First-principles data

| Formula | Symmetry | Case | Method | Remark | Result |
|---|---|---|---|---|---|
| Co2AgAl | P3m1 | +2% uniaxial strain along [1-100], other dimensions held | HSE | - | calculated band gap 0.0 eV |
| RbMgP3O6 | No. 146 | - | r²SCAN | - | lowest optical phonon at the zone centre (negative if imaginary) 75.48 cm⁻¹; mean electronic relative permittivity 2.826; long-wavelength refractive index (mean over directions) 1.681; birefringence (extraordinary less ordinary index) 0.083 |
| YPd2Ga | No. 194 | under 9 GPa pressure | vdW-DF3-opt1 | - | volume 17 Å³/atom |
| Cu5As | No. 65 | same cell size and shape as Fe5As | HSE | doubtful: it relaxed to a cell whose proportions differ from the given one's by over 8% | density of states within about 0.2 eV of the Fermi level 0.221 states/eV per atom |
| Zn4SeTe3 | No. 166 | - | GGA-PBEsol | - | density 6.970 g/cm³; mean distance to the nearest neighbour 2.755 Å; lattice constant a 3.907 Å; lattice constant c 39.10 Å; mean distance from the Zn site to its 6 nearest neighbours 2.784 Å |
| Hf3SSe4Te | P3m1 | - | HSE06+D3(BJ) | - | bulk modulus 41 GPa |
| WNi3In2 | No. 123 | - | r²SCAN | - | volume 14 Å³/atom |
| Be2HgSSe2 | No. 36 | - | GGA-PBEsol | - | calculated smallest direct gap 1.892 eV |
| Sc2AsPO6 | No. 160 | - | DFT-LDA | - | static dielectric constant 9 |
| CuAlCl4 | No. 82 | - | LDA+U | - | lowest optical phonon at the zone centre (negative if imaginary) 70.27 cm⁻¹ |
| Cs2Ag2HfS4 | No. 21 | - | r²SCAN | - | calculated band gap 2.5 eV |
| CsRbCa2P2 | No. 99 | - | TPSS | - | hole mass (harmonic mean over directions) 0.908 m_e |
| Mn6InGaC2 | No. 225 | - | r²SCAN | - | lowest optical phonon at the zone centre (negative if imaginary) 104.7 cm⁻¹ |
| C4O6 | No. 14 | under 8 GPa pressure | r2SCAN+D3(BJ) | - | longest distance from O to its first shell of neighbours 1.378 Å; change in volume -20.26 % |
| ReRh2 | No. 63 | under 5 GPa pressure | GGA-PBEsol | without LO-TO splitting | highest zone-center phonon 272 cm-1 |
| zinc-blende SiGe | No. 216 | (111) biaxial strain, ε = +1% | PBEsol on HSE06 bands + spin-orbit coupling | - | electron mobility at 300 K (mean over directions) 789.6 cm²/(V s); electron mobility at 300 K (in the strained plane, on average) 849.1 cm²/(V s); electron mobility at 300 K (normal to the strained plane) 670.4 cm²/(V s); hole mobility at 300 K (mean over directions) 2691 cm²/(V s); hole mobility at 300 K (in the strained plane, on average) 1139 cm²/(V s); hole mobility at 300 K (normal to the strained plane) 5797 cm²/(V s) |
| BeCd3S2Se2 | No. 160 | biaxially strained by +1% in the (10-10) plane, cell otherwise fixed | GGA-PBEsol | doubtful | static dielectric constant 11 |
| Sc2CoAg | P4/mmm | - | HSE | - | bulk modulus 83 GPa |
| AgInGeSe4 | No. 82 | - | r²SCAN | - | lattice constant a 5.831 Å; lattice constant c 10.99 Å; density 5.430 g/cm³; mean distance to the nearest neighbour 2.455 Å |
| WAlS4 | No. 65 | under +1.8% shear between [100] and [001] | HSE | without LO-TO splitting | highest zone-center phonon 449 cm-1 |
| TaRuRhGa | No. 216 | - | WC | - | density of states within about 0.2 eV of the Fermi level 0.957 states/eV per atom; mean Fermi velocity 2.411 10⁵ m/s |
| BeZnGeTe4 | I-4 | - | r²SCAN | without LO-TO splitting | highest zone-center phonon 442 cm-1 |
| Sc3Co2Ga | No. 123 | -3.6% uniaxial strain parallel to [001] | WC | - | density of states within about 0.2 eV of the Fermi level 0.497 states/eV per atom; spin polarisation near the Fermi level 26.90 %; largest spin moment on one atom 0.665 μB |
| Ag2InF5 | No. 71 | - | r2SCAN+D3(BJ)-ATM | without LO-TO splitting | highest zone-center phonon 577 cm-1 |